First-principles data

[r2SCAN+rVV10] silicon (100)-(2×1) surface with one OH group and one hydrogen atom per dimer and the groups lined up on one side of the row, band of the bend of SiH bonded to three Si (2 modes per cell) at the reacting site after the step O-H* + HfCl4 → O-HfCl3* + HCl, lateral cell size 1.2 nm² (remark: not checked against measurements; this method's intensities are noisy on Si and Ge, and weak ones by twofold or more; the product may have lower forms): out-of-plane IR intensity per cell = 0.4 km/mol
[rev-vdW-DF2] α-cristobalite SiO2(101) with 4.9 single silanols per nm², band of the umbrella of CH3 bonded to C (6 modes per cell) at the reacting site after the step O-H* + Mo(NtBu)2(NMe2)2 → O-Mo(NtBu)2(NMe2)* + HNMe2, 1.6 nm² cell (remark: not checked against measurements; the product may have lower forms): out-of-plane IR intensity per cell = 12 km/mol